First-principles data

Crystal & Symmetry & System & Theory & Result & measured \\
\hline
Pd3Se & Cmcm & - & rMGGAC & electronic density of states near the Fermi level (within about 0.2 eV) 0.359 states/eV per atom & - \\
ordered In$_{0.625}$Al$_{0.375}$P$_{0.125}$Sb$_{0.875}$ & Pmm2 & - & PET-OMAD-S (machine-learned potential) & Debye characteristic temperature from elastic data 218.3 K & - \\
stannite Cu$_2$HgSnS$_4$ & - & -1.5% uniaxial strain along [100] & DFT (r2SCAN) & length of lattice vector c 10.99 Å; D$_{calc}$ 5.606 g cm⁻³; mean nearest-neighbour distance 2.355 Å; smallest first-neighbour distance of copper 2.304 Å; maximum first-shell Cu–neighbour separation r$_{max}$ 2.306 Å; mean lateral strain ε$_{lat}$ 0.610 % & unstrained Cu2HgSnS4 (tetragonal, I-42m): c = 10.882 Å, density = 5.56 g/cm³ (directly measured, not X-ray) \\
C$_2$H$_6$Hg & P2$_1$/c & at 0.5 GPa & r2SCAN+rVV10 & average electron effective mass 0.81 m_e & - \\
titanium niobium germanide (TiNb$_6$Ge) & Amm2 & - & SCAN+rVV10 & theoretical electronic band gap 0.00 eV & - \\
YRuIr & Imma & -2.4% biaxial strain in the (001) plane & DFT (r2SCAN) & lattice parameter along the a axis 5.038 Å; unit cell dimension b 5.280 Å; length of lattice vector c 7.900 Å; D$_{calc}$ 12.08 g cm⁻³; mean nearest-neighbour distance 2.722 Å; smallest first-neighbour distance of ruthenium 2.519 Å & - \\
Cd2TeSO8 & P-4m2 & - & hybrid DFT (HSE06) & theoretical electronic band gap 3.91 eV & - \\
magnesium bismuth oxide (MgBi$_2$O$_4$) & C2/m & - & DFT (r2SCAN) & V/N 14.4 Å3/atom & - \\